Calculated properties

1. manganese nickel oxide (Mn2NiO8) (P-3), free-standing 2D crystal, thickness of 2 layers: HISS electron affinity χ 7.06 eV
2. ordered HgS0.4Se0.4Te0.2 (100) surface (I-4m2), 4.3 Å thick: DFT-HSE06 electron affinity χ 4.00 eV
3. cesium aluminum hydride (CsAlH2) (Cmcm), (100) facet, 5.9 Å thick: N12-SX electron affinity χ 1.09 eV
4. sodium thallium chromium chloride (NaTl2CrCl6) (P-3m1), (11-20) facet, 6.9 Å thick: DFT-HSE06 electron affinity χ 3.75 eV
5. BaAu2SiSe4 (I222), (001) surface, 4.1 Å film: DFT-HSE06 electron affinity χ 3.16 eV
6. barium copper antimonide (BaCuSb) (P6_3/mmc), (11-20) facet, 6.8 Å thick: DFT-PBEsol electron affinity χ 3.14 eV
7. SnHg3S4 (I-42m), (100) surface, 15.0 Å film: DFT-r2SCAN electron affinity χ 4.33 eV
8. yttrium scandium aluminum nitride (YScAl2N4) (R3m), (11-20) facet, 4.7 Å thick: rev-vdW-DF2 electron affinity χ 2.96 eV
9. yttrium iron fluoride (YFeF6) (Fm-3m), (001) facet, 12.3 Å thick: DFT-r2SCAN electron affinity χ 6.17 eV
10. SrTeO4 (strontium tellurate) (Pbcn), (100) facet, 8.4 Å thick: DFT-PBEsol electron affinity χ 5.10 eV
11. ordered W0.6Mo0.4SSe (Cm), free-standing 2D crystal, thickness of 2 layers: r2SCAN+D3(BJ) (remark: doubtful) electron affinity χ 3.89 eV
12. RbBS3 (001) surface (P2_1/c), 11.2 Å thick: DFT (LDA) electron affinity χ 2.93 eV
13. ordered InAs0.2Sb0.8 (010) surface (Cm), 9.1 Å thick: DFT-r2SCAN electron affinity χ 3.76 eV
14. barium silver antimonide (BaAg3Sb2) (C2/m), (110) facet, 4.4 Å thick: r2SCAN+SOC electron affinity χ 3.15 eV
15. magnesium yttrium telluride (MgY2Te4) (C2/m), (001) facet, 13.1 Å thick: HISS electron affinity χ 4.34 eV
16. uranium lanthanum oxide (ULa2O6) (P-3m1), (11-20) facet, 3.9 Å thick: DFT-r2SCAN electron affinity χ 3.12 eV
17. HfSnSSe3, neutral Se vacancy (V_Se) (site 2 of 3) in a sheet, 24-atom simulation cell: MS1 electron affinity χ 4.89 eV
18. In5NP2Sb2 (11-20) surface (R3m), 4.2 Å thick: HSEsol (remark: doubtful: this k-mesh is coarse for a metal) electron affinity χ 3.54 eV
19. HgP2 (P43212), (001) surface, 19.6 Å film: HISS electron affinity χ 3.13 eV
20. Cs2TeCl4Br2 (I4/mmm), (100) surface, 11.3 Å film: rev-vdW-DF2 electron affinity χ 4.50 eV
21. cesium manganese chloride (Cs2MnCl6) (Fm-3m), (110) facet, 10.7 Å thick: DFT-PBEsol electron affinity χ 5.35 eV
22. LaHCl2 (R3m), free-standing 2D crystal, 1 layer thick: rVV10 electron affinity χ 3.61 eV
23. CaMnOS (100) surface (Cmc2_1), 7.5 Å thick: r2SCAN+rVV10 (remark: not the ground state; doubtful: the cells may differ in a second way, such as a distortion that only some of them made, so their differences needn't come from the stated change) electron affinity χ 2.33 eV
24. strontium platinum hydride (Sr2PtH6) (Cmce), (110) facet, 7.7 Å thick: TASK electron affinity χ 0.81 eV
25. ordered CdSn0.5Si0.5P2 (100) surface (I-4), 11.5 Å thick: MS1 electron affinity χ 3.95 eV
26. cesium zinc tin telluride (Cs2ZnSnTe4) (I-42m), (100) facet, 4.5 Å thick: DFT-HSE06 electron affinity χ 3.26 eV
27. diindium pentatelluride(II), free-standing 2D crystal, thickness of 2 layers: MS-PBEl electron affinity χ 4.02 eV
28. K2TiBr4I2 (001) surface (C2/m), 18.7 Å thick: MS0 electron affinity χ 4.43 eV
29. K2SCl6 (110) surface (C2/m), 11.1 Å thick: DFT-r2SCAN electron affinity χ 4.22 eV
30. RbLi2F3 (Immm), (100) surface, 3.8 Å film: DFT-PBEsol electron affinity χ 1.08 eV
31. ordered In0.75Ga0.25P0.25Sb0.75 (010) surface (Cm), 6.6 Å thick: DFT-r2SCAN electron affinity χ 4.46 eV
32. ordered Cd0.6Hg0.4S0.2Te0.8 (11-20) surface (R3m), 9.0 Å thick: DFT-HSE06 electron affinity χ 3.90 eV